A surface N atom (bonded to 3 Al, and to Al of the adsorbate; 1.6 Å below the adsorbate-free surface's top heavy atom) beside the adsorbed product of the step N-H* + N-AlEt2* → (N)2AlEt* + C2H6 (earlier: AlEt3 monomer binds at N-H and loses Et as C2H6) on NH₂/H-terminated AlN(101̄0) (one NH₂ on each top-layer Al, one H on each top-layer N) (surface coverage 1.08 nm⁻²) was studied in r2SCAN+rVV10 (remark: the product may have lower forms), where its shortest bond length N-Al equals 1.88 Å, its longest bond length N-Al equals 1.93 Å and its bond length N-Al (to the adsorbate) equals 2.03 Å.
A full inhibitor layer of (dimethylamino)trimethylsilane (bound by SiMe3(NMe2) + H* → SiC3H9* + C2H7N) on Si₀.₅Ge₀.₅(100)(2×1) at 1 ML H coverage (one H on each dimer atom) (lateral cell area 1.22 nm², 2.4 molecules per square nanometre) was studied in optB88-vdW//r2SCAN+rVV10 (remark: r2SCAN+rVV10 missed its lab check on layers' densities and losses; this layer may not form), where its mean reaction energy per molecule equals -0.07 eV and its reaction energy of putting back the most weakly held molecule equals 0.13 eV.